DFT results

MgCoGe in P4/nmm by SCAN+rVV10 -> average DOS within approximately ±0.2 eV of the Fermi level 0.429 states/eV per atom
Hf2Ti4In2C in I4/mmm, (101)-oriented surface, t_film = 9.8 Å by HSE06 -> average DOS within approximately ±0.2 eV of the Fermi level 0.758 states/eV per atom
Ir3Pt in I4/mmm, (100)-oriented surface, t_film = 3.8 Å by vdW-DF2 -> average DOS within approximately ±0.2 eV of the Fermi level 1.880 states/eV per atom
Ta2Pd in Fmmm by rev-vdW-DF2 -> average DOS within approximately ±0.2 eV of the Fermi level 0.762 states/eV per atom, mean Fermi velocity ⟨vF⟩ 4.585 10⁵ m/s
L12 Fe3Pt in Pm-3m, (311)-oriented surface, t_film = 4.4 Å by HSE06 -> average DOS within approximately ±0.2 eV of the Fermi level 0.308 states/eV per atom, spin polarisation of the electronic states near the Fermi level -20.86 %, maximum local spin moment 3.355 Bohr magnetons
CrRh2, (010) thin film, ~14 Å thick ({10-10} of the parent hexagonal lattice), outermost Rh replaced by Ir by LDA -> average DOS within approximately ±0.2 eV of the Fermi level 1.260 states/eV per atom
TiV3 in Cmcm, (001)-oriented surface, t_film = 6.3 Å by r²SCAN+rVV10 -> average DOS within approximately ±0.2 eV of the Fermi level 1.343 states/eV per atom
La2AgCu in P4/mmm, (110)-oriented surface, t_film = 10.5 Å by PBEsol (remark: doubtful) -> average DOS within approximately ±0.2 eV of the Fermi level 1.073 states/eV per atom
Sc6SiSe3S2 in C2/m, (010) surface, 16.8 Å film by HSE06 -> average DOS within approximately ±0.2 eV of the Fermi level 0.408 states/eV per atom
NbPd2, (010) thin film, roughly 10 angstroms thick by HSE06 -> average DOS within approximately ±0.2 eV of the Fermi level 0.550 states/eV per atom
SrMnSi in P4/nmm, (100)-oriented surface, t_film = 3.9 Å by PBEsol -> average DOS within approximately ±0.2 eV of the Fermi level 0.855 states/eV per atom, spin polarisation of the electronic states near the Fermi level -15.57 %, maximum local spin moment 2.614 Bohr magnetons
NbVMo3 in Cmcm, (001)-oriented surface, t_film = 4.4 Å by r²SCAN+D3(BJ)-ATM -> average DOS within approximately ±0.2 eV of the Fermi level 1.068 states/eV per atom